Computed values

| crystal | symmetry | functional | Curie-Weiss temperature θCW [K] |
|---|---|---|---|
| Ca2NiRuO6 | C2/m | DFT-r2SCAN | 111 |